First-principles data

PET-OMAD-S (machine-learned potential) run on cubic TiSrO₃ (Pm-3m), -2% uniaxial strain along [001] finished: elastic strain energy = 4.542 meV/atom, tension-positive uniaxial stress = -6.339 GPa
GFN1-xTB (tight binding) run on Ti₄CN₃ (R-3m), +3% biaxial strain in the (0001) plane finished: elastic strain energy = 22.19 meV/atom, mean in-plane stress σ∥ (positive = tensile) = 11.26 GPa
PET-OMat-S (machine-learned potential) run on ZnV2O4 (I41/amd), -1.2% uniaxial strain along [110] (remark: doubtful) finished: elastic strain energy = 0.543 meV/atom, tension-positive uniaxial stress = -1.280 GPa
MACE-MPA-0 (machine-learned potential) run on AlIn₂As₃ (P3m1), -2.4% uniaxial strain along [11-20] finished: elastic strain energy = 3.247 meV/atom, tension-positive uniaxial stress = -1.599 GPa